Computed values

Within r²SCAN with HSE06's shift, a-Zr–Ti–Al–Hf–O (10.8 at.% Zr, 9.8 at.% Ti, 9.1 at.% Al, 5.2 at.% Hf and 65.2 at.% O) (remark: a learned potential made the glass) is found to have a calculated Tauc gap of 4.34 eV and a refractive index at 633 nm of 2.119.

Within r²SCAN with HSE06's shift, a-Zr–Al–O (23.3 at.% Zr, 12 at.% Al and 64.7 at.% O) (remark: a learned potential made the glass) is found to have a calculated Tauc gap of 5.29 eV and a refractive index at 633 nm of 2.063.

Within r²SCAN with HSE06's shift, a-Si–B–O–N (27.1 at.% Si, 10.5 at.% B, 47.4 at.% O and 15 at.% N) (remark: a learned potential made the glass) is found to have a calculated Tauc gap of 5.13 eV and a refractive index at 633 nm of 1.557.

Within r²SCAN with HSE06's shift, amorphous Hf75Al25 oxide (remark: a learned potential made the glass) is found to have a calculated Tauc gap of 5.51 eV and a refractive index at 633 nm of 1.996.

a-Zr–Si–Al–O–N (25.9 at.% Zr, 7.4 at.% Si, 3.7 at.% Al, 44.7 at.% O and 18.3 at.% N) was studied in r²SCAN with HSE06's shift (remark: a learned potential made the glass), where its calculated Tauc gap equals 3.71 eV and its refractive index at 633 nm equals 2.239.

Within r²SCAN with HSE06's shift, a-Al–La–Mg–O (16.4 at.% Al, 15.5 at.% La, 10.1 at.% Mg and 58 at.% O) (remark: a learned potential made the glass) is found to have a calculated Tauc gap of 5.44 eV and a refractive index at 633 nm of 1.846.

Within r²SCAN with HSE06's shift, a-Hf–Si–O (21 at.% Hf, 12.3 at.% Si and 66.7 at.% O) (remark: a learned potential made the glass) is found to have a calculated Tauc gap of 5.72 eV and a refractive index at 633 nm of 1.859.

Within r²SCAN with HSE06's shift, amorphous Si67Al33 oxynitride with 37% N (remark: a learned potential made the glass) is found to have a calculated Tauc gap of 5.38 eV and a refractive index at 633 nm of 1.753.

Within r²SCAN with HSE06's shift, amorphous Ge33Se50Te17 (remark: a learned potential made the glass; this method failed a lab check: Tauc gap, between like materials) is found to have a calculated Tauc gap of 1.10 eV.

Within r²SCAN with HSE06's shift, a-Al–Zr–Si–O–N (26.6 at.% Al, 10 at.% Zr, 5 at.% Si, 35.6 at.% O and 22.8 at.% N) (remark: a learned potential made the glass) is found to have a calculated Tauc gap of 3.92 eV and a refractive index at 633 nm of 2.024.

a-Ti–Si–O (25 at.% Ti, 8.3 at.% Si and 66.7 at.% O) was studied in r²SCAN with HSE06's shift (remark: a learned potential made the glass), where its calculated Tauc gap equals 4.16 eV and its refractive index at 633 nm equals 2.139.

a-Si–B–O–N (32.4 at.% Si, 8.6 at.% B, 21.2 at.% O and 37.7 at.% N) was studied in r²SCAN with HSE06's shift (remark: a learned potential made the glass), where its calculated Tauc gap equals 4.81 eV and its refractive index at 633 nm equals 1.831.

a-GeAsSe (atomic ratio Ge:As:Se = 5:28:67) was studied in r²SCAN with HSE06's shift (remark: a learned potential made the glass; this method failed a lab check: Tauc gap, between like materials), where its calculated Tauc gap equals 1.64 eV.

Within r²SCAN with HSE06's shift, a-GaGeSiSe (atomic ratio Ga:Ge:Si:Se = 20:14:12:54) (remark: a learned potential made the glass; this method failed a lab check: Tauc gap, between like materials) is found to have a calculated Tauc gap of 1.45 eV.

Within r²SCAN with HSE06's shift, a-La–Zr–Al–O–N (32.7 at.% La, 8.3 at.% Zr, 2.6 at.% Al, 30.5 at.% O and 26 at.% N) (remark: a learned potential made the glass) is found to have a calculated Tauc gap of 2.92 eV and a refractive index at 633 nm of 2.423.

Within r²SCAN with HSE06's shift, a-Al–La–Hf–Si–O (14.8 at.% Al, 12.5 at.% La, 8 at.% Hf, 2.7 at.% Si and 62.1 at.% O) (remark: a learned potential made the glass) is found to have a calculated Tauc gap of 5.80 eV and a refractive index at 633 nm of 1.897.